Relaxed structures from a DFT study of these cases:
- a Ga vacancy with added H near the interface of SiO2 on the polar faces of GaN
- a Ga vacancy near the interface of SiO2 on the polar faces of GaN

They can include metastable forms and reference structures, such as a clean host or a free molecule. Learned potentials proposed many of the starting structures, and made any amorphous part.

A periodic cell (Ga78H7N75O73Si33, charge +1, net moment 1 μB), relaxed in r2SCAN:
266
Lattice="11.4786 0 0 -0.4415 11.4701 0 0.483 -0.349 25.1699" pbc="T T T"
N 2.292 8.856 0.426
N 8.45 7.208 0.505
N 4.585 11.122 0.591
N 9.372 4.189 0.694
N 6.24 4.89 0.739
N 3.213 5.742 0.707
N 0.106 6.487 0.704
N 5.403 8.019 0.676
N 1.876 0.469 0.839
N 0.999 3.477 0.841
N 10.699 9.569 0.816
N 7.714 10.362 0.837
N 10.305 1.197 0.898
N 7.189 1.936 0.887
N 4.1 2.733 0.957
Ga 1.868 7.069 1.244
Ga 10.244 7.742 1.238
Ga 4.062 9.356 1.195
Ga 3.707 0.893 1.326
Ga 11.112 4.748 1.349
Ga 8.005 5.438 1.252
Ga 7.19 8.556 1.307
Ga 1.017 10.098 1.3
Ga 6.75 0.123 1.361
Ga 8.968 2.439 1.425
Ga 2.751 4.005 1.423
Ga 4.987 6.21 1.355
Ga 0.554 1.712 1.489
Ga 5.87 3.194 1.512
Ga 9.448 10.898 1.48
N 8.049 5.499 3.248
N 1.883 7.05 3.234
N 10.241 7.782 3.235
N 4.077 9.327 3.207
N 6.742 0.133 3.328
N 3.664 0.901 3.317
N 11.135 4.729 3.314
N 4.974 6.262 3.305
N 7.179 8.544 3.269
N 1.006 10.079 3.269
N 0.572 1.685 3.415
N 8.941 2.444 3.384
N 5.856 3.197 3.431
N 2.753 3.983 3.36
N 9.409 10.853 3.408
Ga 1.901 0.383 3.949
Ga 3.199 5.776 3.926
Ga 0.106 6.528 3.889
Ga 8.498 7.263 3.912
Ga 5.4 8.058 3.885
Ga 2.328 8.82 3.898
Ga 10.729 9.546 3.933
Ga 7.625 10.329 3.942
Ga 4.534 11.095 3.926
Ga 10.278 1.177 4.013
Ga 7.18 1.908 3.997
Ga 4.071 2.687 3.987
Ga 0.987 3.481 3.986
Ga 9.364 4.246 3.952
Ga 6.307 5.001 3.961
N 1.886 0.381 5.914
N 7.164 1.921 5.943
N 4.066 2.699 5.948
N 0.986 3.464 5.924
N 9.358 4.249 5.912
N 6.295 5.005 5.917
N 3.212 5.765 5.881
N 0.113 6.524 5.874
N 8.494 7.274 5.884
N 5.41 8.054 5.885
N 2.326 8.826 5.866
N 10.732 9.558 5.897
N 7.624 10.335 5.906
N 4.539 11.107 5.896
N 10.276 1.166 5.968
Ga 3.642 0.897 6.54
Ga 8.93 2.455 6.529
Ga 5.848 3.219 6.546
Ga 2.738 3.996 6.545
Ga 11.136 4.732 6.521
Ga 4.968 6.269 6.521
Ga 1.892 7.039 6.488
Ga 10.256 7.791 6.525
Ga 7.175 8.553 6.505
Ga 4.091 9.325 6.494
Ga 9.402 10.822 6.533
Ga 6.745 0.134 6.552
Ga 0.586 1.673 6.554
Ga 8.041 5.511 6.582
Ga 1.001 10.081 6.558
N 1.917 7.038 8.427
N 7.385 8.618 8.448
N 3.947 9.482 8.431
N 6.761 0.145 8.524
N 3.634 0.907 8.504
N 0.603 1.665 8.519
N 8.915 2.453 8.464
N 5.836 3.235 8.505
N 2.71 4.011 8.497
N 11.132 4.709 8.472
N 4.962 6.215 8.495
N 10.247 7.792 8.492
N 0.996 10.091 8.55
N 9.429 10.812 8.495
N 8.02 5.504 8.56
H 5.188 7.157 8.818
Ga 10.266 1.179 9.015
Ga 0.147 6.508 8.999
Ga 7.161 1.957 9.133
Ga 4.044 2.735 9.066
Ga 9.368 4.214 9.13
Ga 4.557 11.17 9.147
Ga 1.899 0.395 9.226
Ga 0.968 3.455 9.183
Ga 3.184 5.766 9.19
Ga 8.51 7.251 9.229
Ga 2.293 8.774 9.153
Ga 10.728 9.537 9.212
Ga 7.668 10.381 9.196
Ga 6.27 4.974 9.256
N 10.231 1.179 10.894
N 0.229 6.516 10.866
N 3.985 2.753 10.952
N 7.125 1.946 11.086
N 9.352 4.205 11.071
N 3.232 5.762 11.112
N 2.385 8.786 11.088
N 7.74 10.358 11.137
N 4.542 11.143 11.118
N 0.896 3.425 11.213
N 8.505 7.265 11.194
N 1.928 0.401 11.286
N 6.212 4.947 11.266
N 10.789 9.479 11.256
Ga 4.106 9.358 11.545
Ga 11.102 4.839 11.612
Ga 6.804 0.157 11.731
Ga 0.431 1.569 11.714
Ga 8.924 2.414 11.671
Ga 5.719 3.101 11.738
Ga 10.358 7.584 11.689
N 5.479 8.057 11.716
Ga 9.546 10.91 11.696
Ga 3.743 1.046 11.755
Ga 2.71 3.985 11.801
Ga 8.016 5.439 11.788
Ga 1.894 6.991 11.797
Ga 1.093 10.032 11.919
Ga 4.895 6.186 12.042
Ga 7.344 8.629 11.978
O 10.623 6.054 13.055
O 10.959 0.33 13.194
O 4.889 2.032 13.212
H 2.743 3.956 13.326
H 1.684 6.929 13.306
O 8.939 1.995 13.433
O 6.209 11.259 13.458
O 8.182 5.311 13.573
O 1.511 9.765 13.649
O 7.519 8.953 13.759
O 4.81 6.304 13.863
Si 9.832 0.949 14.271
Si 9.606 5.587 14.258
Si 7.101 10.369 14.458
Si 4.968 2.427 14.821
O 8.503 11.162 14.793
O 6.07 3.638 14.871
O 3.185 8.077 14.902
O 10.156 4.254 14.956
Si 2.405 9.497 14.953
O 3.567 10.642 14.962
Si 3.926 6.669 15.18
O 3.516 2.922 15.327
O 9.63 6.835 15.284
O 2.804 5.493 15.365
O 10.604 1.698 15.469
O 5.445 1.202 15.746
O 0.99 3.512 15.703
O 6.112 10.242 15.744
Si 10.902 3.221 15.95
Si 2.502 4.017 15.962
O 7.373 5.85 16.032
Si 4.744 11.085 15.998
Si 6.783 4.322 16.167
O 1.537 9.568 16.297
Si 8.524 6.95 16.45
O 4.78 6.802 16.583
O 7.91 3.303 16.707
O 8.191 8.527 16.666
O 10.504 9.873 16.856
O 5.621 4.449 17.296
O 10.352 3.365 17.48
O 2.655 4.082 17.543
Si 0.498 9.594 17.511
Si 9.029 9.652 17.5
O 4.22 10.816 17.498
O 8.116 10.975 17.687
Si 5.276 5.93 17.886
O 9.123 6.467 17.872
Si 8.822 3.206 18.057
O 0.53 8.167 18.297
O 0.915 10.796 18.532
O 6.611 6.427 18.701
O 8.58 1.819 18.828
Si 2.75 4.858 18.942
O 4.073 5.803 18.948
Si 4.875 -0.168 19.032
Si 8.012 0.317 18.998
O 9.384 9.193 19.018
O 6.42 0.281 19.14
O 8.358 4.362 19.102
Si 8.146 5.971 19.074
O 1.46 5.802 19.187
O 3.99 1.169 19.29
Si 0.999 7.3 19.589
O 2.884 3.661 19.994
O 4.029 10.052 20.008
Si 1.194 -0.141 20.064
O 2.281 8.042 20.234
O 1.641 1.397 20.293
Si 3.118 2.1 20.303
O 8.145 11.075 20.344
Si 9.433 10.104 20.368
O 8.612 6.625 20.465
O 10.693 11.105 20.485
O 11.244 7.139 20.65
Si 2.874 9.375 20.936
O 1.678 10.457 21.056
Si 9.785 7.368 21.301
O 9.488 8.952 21.486
O 3.953 2.194 21.681
O 5.353 0.039 22.316
O 3.248 8.934 22.464
Si 4.834 1.472 22.803
O 9.676 6.753 22.825
O 5.734 8.955 23.392
O 4.917 4.464 23.498
O 11.064 4.576 23.532
O 1.118 7.644 23.495
O 6.048 2.232 23.577
O 9.763 2.221 23.614
O 8.363 4.42 23.628
O 2.321 5.038 23.551
O 6.974 6.557 23.643
O 1.118 1.193 23.721
O 7.786 -0.249 23.798
O 4.274 6.906 23.789
O 8.317 8.63 23.828
Si 2.282 8.701 23.764
O 9.913 10.648 23.82
Ga 5.6 10.694 23.758
O 3.703 1.017 23.949
Ga 0.754 5.895 23.906
Si 8.529 7.043 23.93
O 1.627 10.197 23.868
Si 9.788 3.763 24.035
Ga 6.603 4.003 23.952
Ga 10.852 0.892 24.087
Si 3.772 5.379 24.075
Si 5.734 7.554 24.07
Si 2.305 0.276 24.245
Si 8.445 10.166 24.232
H 7.643 1.56 25.03
H 1.49 3.074 24.987
H 11.126 9.342 24.968
H 4.667 2.414 25.112

A periodic cell (Ga78H7N75O73Si33, net moment 2 μB), relaxed in r2SCAN:
266
Lattice="11.4786 0 0 -0.4415 11.4701 0 0.483 -0.349 25.1699" pbc="T T T"
N 2.29 8.859 0.424
N 8.449 7.212 0.503
N 4.583 11.123 0.592
N 9.37 4.192 0.691
N 6.238 4.891 0.736
N 3.21 5.743 0.706
N 0.104 6.49 0.703
N 5.401 8.02 0.676
N 1.875 0.472 0.837
N 0.997 3.479 0.84
N 10.697 9.573 0.814
N 7.712 10.364 0.833
N 10.303 1.2 0.897
N 7.187 1.938 0.886
N 4.098 2.735 0.955
Ga 10.243 7.745 1.244
Ga 4.06 9.357 1.203
Ga 3.705 0.895 1.335
Ga 8.003 5.441 1.258
Ga 1.866 7.071 1.25
Ga 7.188 8.558 1.313
Ga 1.015 10.101 1.306
Ga 6.749 0.126 1.369
Ga 8.966 2.442 1.429
Ga 2.749 4.006 1.427
Ga 11.11 4.75 1.354
Ga 4.985 6.211 1.36
Ga 0.552 1.714 1.493
Ga 5.868 3.196 1.515
Ga 9.445 10.9 1.483
N 8.046 5.502 3.246
N 1.881 7.053 3.234
N 10.238 7.785 3.233
N 4.075 9.328 3.206
N 6.74 0.134 3.328
N 3.662 0.903 3.316
N 11.132 4.732 3.313
N 4.971 6.264 3.304
N 7.176 8.546 3.268
N 1.004 10.081 3.268
N 0.569 1.687 3.413
N 8.939 2.447 3.382
N 5.854 3.2 3.429
N 2.751 3.986 3.359
N 9.406 10.856 3.406
Ga 3.197 5.778 3.934
Ga 0.104 6.531 3.897
Ga 8.495 7.266 3.921
Ga 5.398 8.06 3.897
Ga 2.327 8.823 3.909
Ga 10.726 9.548 3.94
Ga 4.531 11.096 3.937
Ga 1.898 0.386 3.957
Ga 10.275 1.179 4.02
Ga 7.177 1.911 4.003
Ga 4.069 2.689 3.994
Ga 0.985 3.483 3.992
Ga 9.361 4.248 3.959
Ga 6.304 5.004 3.97
Ga 7.623 10.33 3.952
N 1.883 0.384 5.912
N 7.161 1.924 5.941
N 4.064 2.702 5.946
N 0.983 3.467 5.924
N 9.355 4.251 5.912
N 6.291 5.008 5.918
N 3.211 5.767 5.881
N 0.109 6.527 5.872
N 8.49 7.277 5.883
N 5.407 8.057 5.883
N 2.325 8.829 5.867
N 10.728 9.56 5.895
N 7.62 10.336 5.906
N 4.536 11.107 5.896
N 10.273 1.168 5.966
Ga 3.639 0.9 6.55
Ga 8.927 2.457 6.538
Ga 11.133 4.735 6.529
Ga 4.966 6.275 6.539
Ga 1.89 7.042 6.496
Ga 10.251 7.793 6.536
Ga 7.168 8.554 6.525
Ga 4.091 9.325 6.518
Ga 9.397 10.823 6.544
Ga 6.742 0.135 6.561
Ga 0.582 1.675 6.564
Ga 5.845 3.223 6.556
Ga 2.736 3.999 6.554
Ga 8.038 5.515 6.592
Ga 0.998 10.083 6.567
N 1.913 7.039 8.425
N 3.949 9.478 8.443
N 6.758 0.149 8.519
N 3.629 0.916 8.502
N 0.598 1.667 8.52
N 8.912 2.455 8.466
N 5.835 3.236 8.505
N 2.706 4.014 8.497
N 11.13 4.711 8.473
N 4.957 6.211 8.497
N 10.245 7.793 8.494
N 7.378 8.617 8.454
N 0.988 10.094 8.544
N 9.423 10.817 8.496
N 8.018 5.507 8.56
H 5.182 7.14 8.864
Ga 10.261 1.178 9.024
Ga 0.144 6.513 9.006
Ga 7.157 1.957 9.141
Ga 4.04 2.738 9.073
Ga 9.364 4.218 9.137
Ga 4.551 11.168 9.147
Ga 1.898 0.394 9.228
Ga 0.966 3.456 9.192
Ga 3.183 5.77 9.201
Ga 8.498 7.259 9.242
Ga 2.291 8.779 9.156
Ga 10.724 9.54 9.217
Ga 7.658 10.373 9.202
Ga 6.265 4.98 9.269
N 10.229 1.177 10.9
N 0.226 6.518 10.869
N 3.983 2.753 10.956
N 7.123 1.948 11.088
N 9.353 4.205 11.072
N 3.231 5.758 11.115
N 2.381 8.79 11.076
N 7.739 10.362 11.132
N 4.539 11.139 11.104
N 0.897 3.424 11.212
N 8.512 7.265 11.199
N 1.927 0.4 11.283
N 6.214 4.947 11.267
N 10.794 9.484 11.254
Ga 4.171 9.292 11.442
N 5.497 8.041 11.509
Ga 11.104 4.839 11.611
Ga 6.794 0.148 11.718
Ga 3.751 1.033 11.74
Ga 0.431 1.566 11.713
Ga 8.92 2.414 11.674
Ga 5.718 3.113 11.739
Ga 10.352 7.591 11.684
Ga 9.536 10.9 11.699
Ga 2.716 3.995 11.806
Ga 8.013 5.446 11.788
Ga 1.902 7.001 11.791
Ga 7.264 8.613 11.942
Ga 1.113 10.023 11.914
Ga 4.92 6.271 12.009
O 10.64 6.037 13.065
O 10.959 0.332 13.197
O 4.889 2.038 13.213
H 2.706 3.927 13.331
H 1.679 6.938 13.299
O 8.962 2.021 13.443
O 6.678 -0.154 13.463
O 8.194 5.294 13.576
O 7.539 8.984 13.719
O 1.486 9.759 13.66
O 4.786 6.246 13.846
Si 9.837 0.954 14.273
Si 9.615 5.58 14.257
Si 7.113 10.378 14.431
Si 4.974 2.423 14.817
O 8.508 11.175 14.809
O 6.087 3.621 14.877
O 3.196 8.069 14.898
Si 2.408 9.482 14.939
O 10.157 4.262 14.993
O 3.559 10.639 14.966
Si 3.93 6.65 15.152
O 3.528 2.93 15.332
O 9.631 6.837 15.279
O 2.784 5.501 15.388
O 10.607 1.694 15.482
O 0.995 3.499 15.715
O 6.118 10.238 15.721
O 5.437 1.196 15.75
Si 10.907 3.215 15.962
Si 2.505 4.017 15.961
O 7.379 5.842 16.037
Si 4.751 11.075 15.981
Si 6.793 4.311 16.168
O 1.547 9.544 16.297
Si 8.528 6.946 16.444
O 4.787 6.786 16.565
O 7.921 3.297 16.718
O 8.192 8.522 16.669
O 10.509 9.87 16.859
O 5.634 4.438 17.302
O 10.364 3.352 17.5
O 2.659 4.064 17.548
Si 0.505 9.585 17.503
Si 9.029 9.65 17.494
O 4.243 10.801 17.493
O 8.118 10.973 17.693
Si 5.281 5.925 17.869
O 9.128 6.464 17.869
Si 8.83 3.202 18.066
O 0.528 8.164 18.304
O 0.927 10.79 18.524
O 6.613 6.424 18.697
O 8.582 1.817 18.844
Si 2.759 4.853 18.935
O 4.079 5.801 18.938
Si 4.882 -0.175 19.022
Si 8.015 0.314 19.004
O 9.382 9.189 19.015
O 8.366 4.362 19.11
Si 8.149 5.971 19.067
O 6.424 0.277 19.154
O 1.468 5.797 19.187
O 3.994 1.163 19.276
Si 1.003 7.293 19.589
O 2.895 3.66 19.996
O 4.029 10.051 20.006
Si 1.2 -0.144 20.053
O 2.283 8.037 20.238
O 1.649 1.394 20.282
Si 3.126 2.096 20.291
O 8.15 11.069 20.349
Si 9.439 10.101 20.361
O 8.612 6.629 20.46
O 10.697 11.107 20.47
O 11.249 7.125 20.652
Si 2.874 9.373 20.936
O 1.677 10.454 21.052
Si 9.788 7.364 21.298
O 9.506 8.951 21.482
O 3.963 2.184 21.668
O 5.351 0.032 22.323
O 3.247 8.935 22.465
Si 4.835 1.469 22.801
O 9.673 6.753 22.823
O 5.734 8.955 23.393
O 4.912 4.462 23.499
O 11.061 4.581 23.53
O 2.32 5.043 23.549
O 1.117 7.648 23.494
O 6.049 2.232 23.57
O 9.767 2.226 23.608
O 8.359 4.415 23.621
O 6.974 6.561 23.644
O 1.116 1.195 23.717
O 7.785 -0.247 23.793
O 4.276 6.905 23.787
O 8.319 8.635 23.819
Si 2.281 8.705 23.767
Ga 5.599 10.693 23.769
O 9.911 10.653 23.815
O 3.698 1.025 23.944
Ga 0.753 5.899 23.91
Si 8.529 7.05 23.93
O 1.628 10.201 23.863
Si 9.786 3.766 24.035
Ga 6.6 4.003 23.955
Ga 10.851 0.896 24.091
Si 3.77 5.38 24.078
Si 5.733 7.555 24.074
Si 2.304 0.28 24.245
Si 8.443 10.17 24.231
H 7.641 1.56 25.029
H 1.488 3.076 24.986
H 11.125 9.344 24.967
H 4.662 2.414 25.11

A periodic cell (Ga78H7N75O73Si33, net moment 2 μB), relaxed in r2SCAN:
266
Lattice="11.4786 0 0 -0.4415 11.4701 0 0.483 -0.349 25.1699" pbc="T T T"
N 2.293 8.857 0.427
N 8.45 7.211 0.505
N 4.585 11.121 0.596
N 9.371 4.19 0.691
N 6.24 4.889 0.737
N 3.212 5.742 0.708
N 0.107 6.488 0.706
N 5.402 8.02 0.678
N 1.878 0.469 0.842
N 0.998 3.476 0.84
N 10.701 9.571 0.818
N 7.712 10.363 0.837
N 10.305 1.198 0.899
N 7.188 1.933 0.89
N 4.099 2.73 0.958
Ga 10.244 7.744 1.247
Ga 4.062 9.355 1.211
Ga 3.709 0.89 1.345
Ga 8.006 5.44 1.258
Ga 1.869 7.071 1.255
Ga 7.188 8.557 1.319
Ga 1.02 10.097 1.314
Ga 6.748 0.122 1.38
Ga 8.967 2.44 1.431
Ga 2.752 4.003 1.426
Ga 11.112 4.747 1.355
Ga 4.988 6.211 1.362
Ga 0.554 1.712 1.496
Ga 5.869 3.193 1.515
Ga 9.447 10.897 1.486
N 8.05 5.501 3.246
N 1.883 7.055 3.237
N 10.239 7.783 3.236
N 4.078 9.325 3.209
N 6.739 0.128 3.338
N 3.668 0.896 3.326
N 11.134 4.73 3.313
N 4.974 6.263 3.304
N 7.177 8.543 3.272
N 1.01 10.076 3.275
N 0.571 1.684 3.415
N 8.94 2.444 3.383
N 5.856 3.196 3.428
N 2.753 3.981 3.358
N 9.408 10.853 3.409
Ga 3.198 5.776 3.929
Ga 0.107 6.53 3.897
Ga 8.496 7.266 3.925
Ga 5.397 8.059 3.911
Ga 2.339 8.822 3.929
Ga 10.731 9.546 3.941
Ga 1.901 0.383 3.96
Ga 10.277 1.176 4.02
Ga 7.178 1.907 4.004
Ga 4.071 2.686 3.996
Ga 0.988 3.481 3.992
Ga 9.363 4.246 3.959
Ga 6.306 5.001 3.964
Ga 7.625 10.325 3.958
Ga 4.531 11.083 3.959
N 1.884 0.383 5.913
N 7.162 1.921 5.942
N 4.066 2.7 5.948
N 0.985 3.466 5.925
N 9.357 4.249 5.912
N 6.298 5.004 5.91
N 3.208 5.764 5.872
N 0.11 6.524 5.871
N 8.494 7.277 5.89
N 5.411 8.057 5.887
N 2.341 8.828 5.887
N 10.733 9.558 5.894
N 7.626 10.329 5.912
N 4.536 11.089 5.919
N 10.274 1.166 5.967
Ga 8.927 2.455 6.535
Ga 11.135 4.734 6.527
Ga 4.968 6.281 6.521
Ga 1.893 7.041 6.494
Ga 10.257 7.793 6.533
Ga 7.175 8.551 6.531
Ga 9.403 10.821 6.54
Ga 6.743 0.131 6.559
Ga 3.643 0.894 6.551
Ga 0.585 1.674 6.561
Ga 5.846 3.223 6.552
Ga 2.738 4 6.553
Ga 8.039 5.513 6.588
Ga 4.104 9.308 6.621
Ga 1.006 10.08 6.568
N 4.92 6.063 8.445
N 1.902 7.039 8.422
N 6.758 0.145 8.517
N 3.628 0.922 8.5
N 0.593 1.666 8.519
N 8.912 2.453 8.466
N 5.836 3.231 8.506
N 2.696 4.01 8.499
N 11.126 4.713 8.473
N 10.236 7.795 8.493
N 7.237 8.575 8.497
N 4.056 9.367 8.547
N 0.981 10.092 8.541
N 9.416 10.809 8.493
N 8.022 5.508 8.561
H 6.281 8.365 8.8
Ga 10.258 1.169 9.014
Ga 0.14 6.52 8.998
Ga 7.157 1.944 9.133
Ga 4.035 2.735 9.065
Ga 9.365 4.216 9.132
Ga 2.327 8.795 9.111
Ga 4.533 11.126 9.099
Ga 1.899 0.388 9.211
Ga 0.958 3.454 9.184
Ga 3.17 5.782 9.193
Ga 8.496 7.272 9.214
Ga 10.73 9.541 9.205
Ga 7.66 10.361 9.173
Ga 6.279 4.979 9.271
N 10.226 1.176 10.893
N 0.223 6.51 10.865
N 3.981 2.751 10.953
N 7.125 1.942 11.083
N 9.349 4.202 11.072
N 3.225 5.759 11.115
N 2.361 8.78 11.061
N 7.737 10.352 11.12
N 4.541 11.143 11.087
N 0.892 3.421 11.211
N 8.507 7.264 11.189
N 1.923 0.394 11.276
N 6.215 4.941 11.273
Ga 4.133 9.312 11.325
N 10.789 9.48 11.252
Ga 11.1 4.836 11.608
N 5.489 8.04 11.641
Ga 6.789 0.143 11.702
Ga 3.743 1.024 11.718
Ga 0.431 1.562 11.703
Ga 8.918 2.409 11.669
Ga 5.716 3.096 11.735
Ga 10.357 7.589 11.673
Ga 9.54 10.902 11.686
Ga 2.707 3.983 11.798
Ga 8.017 5.442 11.787
Ga 1.892 7.002 11.787
Ga 1.108 10.02 11.909
Ga 4.895 6.198 12.026
Ga 7.331 8.626 11.956
O 10.633 6.041 13.061
O 10.955 0.328 13.193
O 4.894 2.045 13.213
H 2.721 3.948 13.325
H 1.679 6.94 13.296
O 6.677 -0.158 13.449
O 8.957 2.018 13.44
O 8.185 5.314 13.577
O 7.507 8.972 13.738
O 1.48 9.763 13.657
O 4.8 6.289 13.854
Si 9.835 0.952 14.266
Si 9.61 5.587 14.256
Si 7.101 10.388 14.436
Si 4.971 2.432 14.814
O 8.505 11.17 14.801
O 6.077 3.638 14.88
O 3.189 8.082 14.906
Si 2.399 9.495 14.939
O 10.147 4.263 14.985
O 3.55 10.652 14.968
Si 3.926 6.668 15.164
O 3.522 2.934 15.33
O 9.63 6.841 15.282
O 2.794 5.505 15.377
O 10.606 1.697 15.474
O 0.99 3.513 15.709
O 6.108 10.251 15.723
O 5.435 1.207 15.75
Si 10.902 3.219 15.955
Si 2.502 4.023 15.958
O 7.377 5.849 16.041
Si 4.74 11.087 15.985
Si 6.787 4.319 16.172
O 1.539 9.556 16.297
Si 8.527 6.951 16.447
O 4.785 6.797 16.573
O 7.914 3.301 16.717
O 8.189 8.527 16.669
O 10.504 9.875 16.86
O 5.63 4.446 17.306
O 10.358 3.355 17.492
O 2.654 4.08 17.543
Si 0.501 9.591 17.506
Si 9.027 9.655 17.497
O 4.234 10.81 17.495
O 8.114 10.978 17.692
Si 5.278 5.933 17.877
O 9.126 6.471 17.872
Si 8.826 3.206 18.063
O 0.526 8.167 18.302
O 0.922 10.794 18.529
O 6.612 6.431 18.701
O 8.579 1.822 18.841
Si 2.755 4.859 18.937
O 4.074 5.808 18.942
Si 4.878 -0.171 19.026
Si 8.013 0.319 19.004
O 9.379 9.194 19.017
O 8.364 4.366 19.107
Si 8.148 5.975 19.071
O 6.422 0.281 19.152
O 1.464 5.801 19.191
O 3.991 1.166 19.28
Si 0.999 7.299 19.591
O 2.895 3.662 19.992
O 4.029 10.053 20.008
Si 1.198 -0.14 20.058
O 2.279 8.044 20.236
O 1.645 1.4 20.284
Si 3.124 2.099 20.296
O 8.149 11.075 20.349
Si 9.436 10.105 20.365
O 8.611 6.631 20.463
O 10.696 11.108 20.476
O 11.245 7.132 20.652
Si 2.874 9.376 20.939
O 1.68 10.461 21.055
Si 9.786 7.368 21.303
O 9.499 8.954 21.485
O 3.96 2.186 21.672
O 5.351 0.032 22.325
O 3.247 8.934 22.465
Si 4.835 1.468 22.804
O 9.672 6.755 22.826
O 5.733 8.955 23.394
O 4.916 4.464 23.498
O 11.061 4.583 23.53
O 2.323 5.041 23.55
O 1.12 7.646 23.495
O 6.048 2.232 23.571
O 9.773 2.225 23.607
O 8.361 4.412 23.621
O 6.975 6.561 23.645
O 1.118 1.191 23.721
O 7.785 -0.248 23.795
O 4.276 6.906 23.789
O 8.319 8.636 23.822
Si 2.284 8.702 23.771
Ga 5.598 10.694 23.774
O 9.91 10.652 23.818
O 3.699 1.024 23.945
Ga 0.756 5.897 23.915
Si 8.529 7.051 23.934
O 1.631 10.199 23.865
Si 9.788 3.765 24.036
Ga 6.601 4.002 23.958
Ga 10.853 0.894 24.095
Si 3.772 5.38 24.08
Si 5.734 7.556 24.076
Si 8.443 10.17 24.236
Si 2.306 0.277 24.251
H 7.642 1.551 25.033
H 1.489 3.072 24.986
H 11.131 9.343 24.971
H 4.662 2.404 25.112
